Calculated properties

1. hexagonal Ge$_2$MoN$_4$ in P-6m2: r²SCAN calculated E$_g$^dir 1.79 eV
2. orthorhombic copper mercury aluminum telluride CuHg$_2$AlTe$_4$ in Pmn2$_1$: HSE06 calculated E$_g$^dir 1.01 eV
3. Rb3Bi2(PO4)3 in Ia-3d: HSE06 calculated E$_g$^dir 3.78 eV, calculated SOC-corrected band gap 3.36 eV
4. cubic dilithium sulfate in Fd-3m: HSE06 calculated E$_g$^dir 7.62 eV
5. tetragonal TiVSbO$_6$ in P4$_2$nm: r²SCAN+U calculated E$_g$^dir 1.44 eV
6. 1T-GeS2 in P-3m1: HSE06 calculated E$_g$^dir 2.04 eV
7. monoclinic SrCa$_3$GeSi in P2$_1$/m: HSE06 calculated E$_g$^dir 0.81 eV, calculated SOC-corrected band gap 0.80 eV, crystallographic density D$_x$ 2.91 g cm⁻³, energy relative to the most stable decomposition products 4 meV atom⁻¹
8. trigonal Pr$_2$O$_2$(CN$_2$) in P-3m1: HSE06 (remark: 4f levels left out) calculated E$_g$^dir 4.92 eV